Cd4SnSiO8 (space group I-4) | DFT-PBEsol | theoretical band gap 1.03 eV
GaIn₄N₅ (space group I4/m) | DFT-PBEsol | heat of formation 0.10 eV atom⁻¹
LaAlF₆ (space group Fm3̄m) | DFT-HSE06 | theoretical min. direct gap 9.274 eV
InAl₂PAs₂ (space group I4̄m2) | DFT (LDA) | bulk modulus B 75 GPa
scandium(III) iodide (ScI₃) (space group R3̄), +3% biaxial strain in the (0001) plane | DD-RSH-CAM | theoretical min. direct gap 4.287 eV
Ta2GeP (space group Pc) | MACE-MPA-0 (machine-learned potential) | atomic volume 16.6 Å³ per atom
CaZnO2 (space group Cmcm) | r²SCANh | theoretical band gap 3.68 eV
TiPt₄Al₃ (space group I4/mmm) | DFT-PBEsol (remark: without LO-TO splitting) | highest phonon wavenumber at q = 0 (without LO–TO splitting) 381 cm-1